Within hybrid DFT (HSE06), free-standing 2H-MoS<sub>2</sub> ML with Co at one Mo site and an H atom adsorbed beside it (remark: not checked against measurements) is found to have a binding energy (positive if they attract) (between neutral defects) of 2.03 eV.
free-standing 2H-MoTe<sub>2</sub> ML with Cr at one Mo site and an H atom adsorbed beside it was studied in r²SCAN+rVV10 (remark: the same atoms are lower as another defect; not checked against measurements), where its binding energy (positive if they attract) (between neutral defects) equals 0.63 eV.